Calculated properties

monoclinic zirconia, Ir-for-Zr substitution (IrZr), ground-state structure at each charge state q by HSE (remark: the supercell may bias an open shell's anisotropy; not checked against measurements) -> strain derivative of the formation energy in charge state 0 under tensile biaxial strain in the (001) plane 103 meV/%, strain derivative of the defect formation energy under uniaxial tension along [100], charge state 0 2 meV/%
excess Cu atom in non-crystalline TeO2, charge state +1, averaged over cells by PBEsol on r²SCAN geometries (remark: not checked against measurements; a learned potential made the glass) -> ΔE‡ for 10 Å migration from the lowest-energy site 0.84 eV
HF/m-HfO2(-111) at a coverage of 10.7 HF per nm², starting from the clean surface, 1.31 nm² slab cell by r²SCAN+rVV10 (remark: a rebuilt layer, which a real surface needn't reach) -> mean net atomic charge (Bader) of added F with 1 Hf neighbours -0.75 e, d_F-Hf (avg.), added F bound to 1 Hf 1.995 Å
dissociation of BH2I⁻ into BH2⁻ and I in the gas phase by ωB97M-V//ωB97X-D3(BJ) (remark: not checked against measurements; a ground state's spin is unsure) -> fragmentation energy at 0 K 3.91 eV
SiO2(101) (α-cristobalite, 4.9 single Si-OH/nm²), ordered monolayer of the silanetriol C11H24O3Si (O-H* + R-Si(OH)3 → O-Si(OH)2R* + H2O, R = undec-10-enyl), grafting density 2.45 molecules/nm², 1 per simulation cell by r²SCAN+rVV10 on rev-vdW-DF2 geometries (remark: this kind of calculation missed its lab check; such changes were mostly too negative; the silanes aren't cross-linked) -> WF shift vs. uncoated substrate (flat-band vacuum-level step) 0.17 eV
free-standing (111) slab of polar orthorhombic (Pca21) Hf0.5Zr0.5O2 with 5 cation layers, polar c axis, layer-by-layer Hf/Zr ordering, 1 adsorbed HF per face per 45 Å² surface unit cell by r²SCAN+rVV10 (remark: not checked against measurements) -> mean bond length of F bound to 1 cation (at the polarization's positive face) 1.97 Å, mean Bader charge of F bound to 1 cation (at the polarization's positive face) -0.74 e, average bond length of 2-fold coordinated O at the positive polar surface 2.07 Å, mean Bader charge of 2-coordinate oxygen at the positively polarised face -1.31 e, average bond length of 3-fold coordinated O at the positive polar surface 2.12 Å, mean Bader charge of 3-coordinate oxygen at the positively polarised face -1.32 e
bond cleavage in MoF6* forming MoF5* + F* on Si-terminated tetragonal MoSi2(112) after preadsorption of 9.7 F atoms nm⁻², slab cell with a surface area of 1.24 nm² by rev-vdW-DF2 (remark: this method missed its lab check on clean surfaces' barriers; the barrier may be too high, as the path starts above the reactants' lowest state; the surface itself rearranges; the layer rearranges into a higher form than its reference, and a lower one may exist; may include a further rebuilding of the surface; any barrier to entering the layer is left out) -> ETS relative to the gas-phase reactant -0.39 eV
the gas-phase dissociation PbH⁻ → Pb + H⁻ by ωB97M-V//ωB97X-D3(BJ) (remark: not checked against measurements; an atom's spin-orbit lowering may be too small) -> fragmentation energy at 0 K 2.00 eV
gaseous diethylamine (HNEt2), N atom (bonded to H and 2 C), free molecule by r²SCAN on r²SCAN+rVV10 geometries -> ground-state Bader charge of N -1.15 e, final-state Bader charge of N, including the core-hole charge -1.17 e
CCHCHCCHO adsorbed on Rh(211) by rev-vdW-DF2 -> d(C_ads–Rh_surf), shortest 1.99 Å, d(O_ads–Rh_surf), shortest 2.03 Å, longest C-C bond length in the adsorbate 1.46 Å, largest C-H bond length inside the adsorbate 1.11 Å, C–O bond length in the adsorbate 1.30 Å
reaction ScCp3(g) + 6 Al(CH3)3(g) → Al3Sc(s) + 3 AlCp(g) + 18 CH3(g) by ωB97M(2) with measured sublimation enthalpies and rev-vdW-DF2's formation energy of the solid (remark: the same calculation in ωB97M-V missed its lab check) -> ΔH(298 K) of reaction 35.07 eV
gas-phase dissociative electron attachment e⁻ + Ru(C6H6)(cod) → Ru(C6H6)⁻ + cod, cod: 1,5-cyclooctadiene by PBE0-D3(BJ)//ωB97X-D3(BJ) (remark: not checked against measurements) -> thermodynamic threshold energy at 0 K 3.18 eV